Simulation summary

DFT (r2SCAN) predicts that CaRu2P2 (I4/mmm, #139) has a volume of 16 Å³ per atom. DFT (r2SCAN) predicts that ThRhH3 (Pm-3m, #221) has a volume of 11 Å³ per atom. DFT (r2SCAN) gives VMoB2 (Amm2) a volume of 10 Å³ per atom. hybrid DFT (HSE06) predicts that CuAlSn2P4 (I-4) has a volume of 22 Å³ per atom. r²SCAN+rVV10 gives SnICl (Pnma) a volume of 32 Å³ per atom. DFT (r2SCAN) predicts that Ta2MoFe (Fm-3m, #225) has a volume of 15 Å³ per atom. DFT (r2SCAN) predicts that PtAuGa4 (P4/mmm, #123) has a volume of 18 Å³ per atom. r²SCAN+rVV10 gives LiI2 (P42/mnm, #136) a volume of 33 Å³ per atom.